zinc blende cuprous chloride by PBE -> cell parameter a 5.441 Å, ρ_calc 4.083 g/cm³, average nearest-neighbor distance ⟨dNN⟩ 2.356 Å, shortest interatomic distance 2.356 Å; vs measured: a = 5.41 Å (cF8), density 4139 kg/m³
In2PAs [R-3m], (11-20) surface, 3.9 Å film by LDA -> work function Φ 4.74 eV
Cd2Se2TeZn [Cm, no. 8], neutral V_{Cd} (site 4 of 4), periodic cell with 36 atoms by HSE06 (remark: doubtful) -> net magnetic moment of the simulation cell (spin only) 2 μB
L10 FePd [P4/mmm], (110) surface, 7.6 Å film by PBEsol -> density of electronic states g(E) within roughly 0.2 eV on either side of the Fermi level 0.981 states/eV per atom, spin polarization near the Fermi level -69.11 %, largest single-site spin moment (m_max) 3.079 μB